Simulation summary

At the hybrid DFT (HSE06) level, the (100) Mg₂Sn₅ surface (#127) (d_slab = 5.2 Å) shows an electron work function of 4.19 eV.

According to hybrid DFT (HSE06), the (010) Ba₄Sr₃Ca₂ surface (#12) (d_slab = 10.0 Å) has an electron work function of 2.46 eV.

According to HSEsol, the (110) Hf₂Ti₃CN₄ surface (#107) (d_slab = 4.4 Å) has an electron work function of 2.95 eV.

According to DFT-PBEsol, the (100) surface of Mg3Ag3Zn2 (Immm) (8.3 Å film) has an electron work function of 3.74 eV.

According to MS-B86bl, the (100) surface of Ti2Ni2Al (P4/mbm) (10.1 Å film) has an electron work function of 3.68 eV.

According to DFT-PBEsol, the (100) La₃B₄ surface (#71) (d_slab = 7.9 Å) has an electron work function of 2.67 eV.

At the DFT (LDA) level, the (110) surface of W3MoCr2 (P4/mmm) (4.3 Å film) shows an electron work function of 4.85 eV.

According to DFT-PBEsol, the (110) surface of HfVAu4 (P4/mmm) (7.4 Å film) has an electron work function of 4.67 eV.

According to DFT (r2SCAN), the (10-10) FeCo₅ surface (#164) (d_slab = 6.8 Å) (remark: doubtful: the cells may differ in a second way, such as a distortion that only some of them made, so their differences needn't come from the stated change) has an electron work function of 4.71 eV.

At the HSE12s level, the (110) Zr₄CoGa surface (#124) (d_slab = 9.2 Å) shows an electron work function of 3.23 eV.

At the r2SCAN+rVV10 level, the (110) surface of TaMn (Pm-3m) (8.6 Å film) shows an electron work function of 4.90 eV.

According to hybrid DFT (HSE06), the (11-20) Ba₆Pd₂Zn surface (#162) (d_slab = 15.7 Å) has an electron work function of 2.25 eV.

At the hybrid DFT (HSE06) level, the (311) face of Cu₃Ge (copper germanide) (#221) (d_slab = 4.4 Å) shows an electron work function of 4.44 eV. Experiment gives Cu3Ge (Pmmn) a work function of 4.47 eV (epitaxial film on sapphire, average value, Kelvin probe force microscopy).

At the hybrid DFT (HSE06) level, a (110) film of MgAgBi (about 12 Å thick, with Au for the outermost Ag) shows an electron work function of 4.05 eV.

At the hybrid DFT (HSE06) level, the (10-10) AuNiBi₂ surface (#164) (d_slab = 15.0 Å) shows an electron work function of 4.20 eV.

At the HISS level, the (100) SnHgS₂ surface (#2) (d_slab = 11.2 Å) (remark: doubtful) shows an electron work function of 5.35 eV.